Calculations on the transition state for acid hydrolysis of the Al-N bond of AlCl2(H2O)-NHAl(OH)2(H2O) (an AlN cluster model) by H3O⁺ in water (3 further explicit waters, etchant at 1 mol/L, hydrolysis; at this point: Al-N breaks) with ωB97M-V/SMD//B3LYP-D4 yield a Wiberg index of the scissile Al–N bond to the leaving group of 0.07, an IAO charge on the central Al atom of 1.23 e and an IAO charge q(N) of the leaving atom of -1.10 e.